Simulation summary

NbTa2CN2 in No. 156 by PET-OMat-S (machine-learned potential) -> elastic constant C44 167.6 GPa, Poisson's ratio (Hill average) 0.245, longitudinal speed of sound in a polycrystal 6.813 km/s, transverse speed of sound in a polycrystal 3.961 km/s, elastic Debye temperature 585.0 K
AlB3N3As in No. 6, Vac_N× center (site 2 of 3), 32-site supercell by r2SCAN -> density of states within about 0.4 eV of the Fermi level 0.089 states/eV per atom
Pt5Ta in No. 65, (100) surface plane, film thickness 9.8 Å by r²SCAN+SOC (remark: doubtful: it includes the strain energy of another functional's geometry) -> surface energy 2.38 J/m2
Ga4P3As in Cc, neutral Ga-on-P antisite (site 1 of 3), 32-atom cell by r2SCAN -> mean outward shift of the defect site's first shell of neighbours 0.072 Å, largest shift of a host atom 0.099 Å
purple gold (AuAl2), Ga_Au center, Ga doping level: 12.5% by MS2 -> density of states within about 0.4 eV of the Fermi level 0.257 states/eV per atom
Pt2Co3Rh in No. 164, (10-10) surface plane, film thickness 9.2 Å by SOGGA (remark: doubtful: it includes the strain energy of another functional's geometry) -> surface energy 2.52 J/m2
InCu in No. 194 by r2SCAN -> lattice constant a 7.796 Å, lattice constant c 4.224 Å
ordered Ge0.2Si0.8C in No. 5, Sn_Ge center, 1 out of 4 by r2SCAN -> lattice constant a 9.987 Å, lattice constant b 4.482 Å, lattice constant c 7.053 Å, mean distance from the doped site to its 2 nearest neighbours 2.154 Å, change in volume per atom 1.417 %